r²SCAN run on C (space group Fd-3m), sheared along [110] on (001), cell otherwise free to relax finished: strain perpendicular to the slip plane at a shear strain of 1.4% = 0.0 %, strain perpendicular to the slip plane at a shear strain of 3.5% = 0.1 %, strain perpendicular to the slip plane at a shear strain of 7% = 0.4 %, strain perpendicular to the slip plane at a shear strain of 10.5% = 0.9 %, strain perpendicular to the slip plane at a shear strain of 14% = 1.6 %, strain perpendicular to the slip plane at a shear strain of 17.5% = 2.4 %
scalar-relativistic MP2 run on neon–zinc neutral-atom pair in isolation, lowest-energy state found, with respect to the isolated atoms (remark: not checked against measurements) finished: interaction energy ΔE_int at 0.15 Å = 10109.1 eV, interaction energy ΔE_int at 0.2 Å = 5766.5 eV, interaction energy ΔE_int at 0.25 Å = 3663.5 eV, interaction energy ΔE_int at 0.3 Å = 2442.5 eV, interaction energy ΔE_int at 0.35 Å = 1641.8 eV, interaction energy ΔE_int at 0.4 Å = 1134.9 eV
r²SCAN run on amorphous gallium-zinc oxide (2:1 Ga:Zn), O atom (bonded to 2 Ga and 1 Zn; 3.43 Å from the defect) at an O vacancy holding one H (charge -1; as H on metal; the missing O was bonded to 3 Ga; nearest metals Ga at 1.9 Å, Ga at 1.9 Å, Ga at 2.3 Å, Zn at 3.2 Å and Ga at 3.3 Å) (remark: such values missed their lab check; a learned potential made the glass; metals trap two of the electrons, and in HSE06 such forms are almost never as stable as charge +1) finished: ¹⁷O quadrupole coupling constant (C_Q) = 6.10 MHz, quadrupolar asymmetry parameter η_Q = 0.27
RPBE run on layer of oxygen (7.1 atoms/nm²) sandwiched between two (110) surfaces of C11b-type MoSi2, stacking from bottom to top, close-packed rows parallel (remark: the same calculation in r2SCAN missed its lab check; an idealized interface; a lower structure may exist) finished: W_sep,min = 1.65 J m⁻²
HSE06 on r2SCAN+rVV10 geometries run on Mg+Ti co-substituted rocksalt GaN (cation-site fractions: 4.17% Mg, 4.17% Ti), zero pressure, one Ga44Mg2Ti2N48 SQS (remark: this method missed its lab check) finished: theoretical energy band gap (counting any defect levels) = 2.12 eV
r²SCAN run on melt-quenched amorphous InGaZnO4 (quench rate 3 K/ps), Ga atom (bonded to 5 O; to 4 O without the defect; 3.32 Å from the defect) at an O vacancy (charge 0; the missing O was bonded to 2 In and 1 Zn; nearest metals Zn at 1.6 Å, In at 1.9 Å, In at 1.9 Å, Ga at 3.3 Å and Zn at 3.6 Å) (remark: not checked against measurements; a learned potential made the glass; with the core hole its sign may differ) finished: initial-state ΔBE(Ga 1s) vs. the Ga mean in the defect-free film = 0.04 eV, Ga 1s binding energy shift in the initial-state approximation, relative to the same atom without the defect = 0.04 eV
r2SCAN+rVV10 run on otherwise H-covered 4H-SiC(000-1) with bilayer steps, band of the C-H stretch of CH bonded to three Si (one mode per cell) at the reacting site after the step SiH4(g) → SiH3* + H* (at an atom of a step's edge and the lower terrace's nearest (bare Si and bare C); with very narrow terraces), cell area 2.6 nm² (remark: not checked against measurements; the product may have lower forms) finished: IR band intensity per simulation cell (electric field along the surface normal) = 0.0 km/mol
transition-state theory on optB88-vdW//r2SCAN+rVV10 run on clean tungsten (110) surface, (tert-butylimido)tris(dimethylamido)tantalum adsorbed on a full inhibitor layer of butanethiol (bound by BuSH → C4H9* + S* + ½ H2; 2.7 per nm²), less one molecule per cell,, 1.48 nm² slab cell, gas phase at 10 Pa (remark: not checked against measurements; the inhibitors move aside, over an unknown barrier; with estimated vibrations) finished: log10 θ_eq of the intact molecule at 250 °C, neglecting reactions = -9.6
HSE06 run on sphalerite ZnSe, P_Zn defect (remark: a charge may not be stable) finished: most positive stable charge = 3 e
r2SCAN+rVV10//rev-vdW-DF2 run on CoH(PF3)(ads) → CoH(ads) + PF3(ads) on CoSi2(111) with Si termination (remark: this method puts whole depositions too far uphill) finished: reaction energy with each species adsorbed separately = 0.34 eV
r²SCAN run on Cu (space group Fm-3m), free-standing 4.05 nm thick (110) film, 32 atomic layers, 300 K, current along [001] (remark: not checked against measurements) finished: ballistic conductance divided by width (G_b/W) = 50.3 G₀/nm, specific ballistic conductance G_b/A = 0.963 ×10¹⁵ S/m², bulk-normalized ballistic conductance per area = 0.870, σ/σ_bulk (same constant τ) = 0.798
PBEsol run on AlN(10-10) with 1 ML NH2 atop surface Al and 1 ML H atop surface N (one per site), band of the scissor of NH2 bonded to Al (3 modes per cell) at the reacting site before the step N-H* + Hf(NEtMe)4 → N-Hf(NEtMe)3* + HNEtMe, cell area 0.9 nm² finished: intensity-weighted harmonic frequency ΣI_iω_i/ΣI_i = 1494 1/cm
r2SCAN + spin-orbit coupling run on NiYGe (space group Pnma), relaxed using the r2SCAN functional, b the shortest axis and c the longest finished: ballistic conductance per unit area across the (001) plane = 0.368 ×10¹⁵ S/m², ballistic conductance per unit area across the (100) plane = 0.401 ×10¹⁵ S/m², ballistic conductance per unit area across the (010) plane = 0.589 ×10¹⁵ S/m², ballistic conductance per unit area across the (110) plane = 0.542 ×10¹⁵ S/m², ballistic conductance per unit area across the (101) plane = 0.392 ×10¹⁵ S/m², ballistic conductance per unit area across the (011) plane = 0.551 ×10¹⁵ S/m²
r²SCAN run on amorphous indium-gallium oxide (3:1 In:Ga), In atom (bonded to 5 O; to 6 O without the defect; 3.42 Å from the defect) at an O vacancy (charge +2; the missing O was bonded to 4 In; nearest metals In at 2.0 Å, In at 2.2 Å, In at 2.3 Å, In at 3.0 Å and Ga at 3.2 Å) (remark: not checked against measurements; a learned potential made the glass; without the cell's charged background, about 0.2 eV higher per unit of positive charge; with the core hole its sign may differ) finished: initial-state ΔBE(In 1s) vs. the In mean in the defect-free film = 0.49 eV, In 1s binding energy shift in the initial-state approximation, relative to the same atom without the defect = 0.37 eV
transition-state theory on RPBE-D3(0) on r2SCAN+rVV10 geometries run on single He atom on freestanding graphene with a pore formed by removing one C₆ ring and replacing the 6 edge atoms with O (remark: not checked against measurements; rough, by a factor of ten or more; no tunnelling) finished: log10 of the permeation rate per pore in s⁻¹ from the gas at 1 bar and 25 °C = 7.6, log10 of the permeation rate per pore in s⁻¹ from the gas at 1 bar and 400 °C = 7.8
r2SCAN+rVV10 run on trisilylamine adsorbed on bare InP(110), 0.68 intact molecules per nm² finished: E_def,surf = 0.03 eV, E(adsorbate in adsorbed geometry) − E(relaxed free adsorbate) = 0.08 eV, interaction term of the adsorption energy, with adsorbate and surface in their deformed geometries = -0.91 eV, adsorption energy contribution from nonlocal vdW correlation = -0.35 eV